{"compound": "thermal ALD of Ru on Ru(0001) from Ru(acac)3, then HCOOH", "system": "doses: 10 Pa for 2 s then 100 Pa for 10 s, with 5 s purges, acac: acetylacetonate", "method": "a mean-field microkinetic model on r²SCAN+rVV10//rev-vdW-DF2 (worse than guessing on published processes)", "remark": "this model missed its lab check; the model has no sink for the precursor's carbon, so any that stays limits growth; no sign that the precursor is stable", "upper temperature limit of the ALD window (scanned from 50 to 400 °C) [°C]": 400}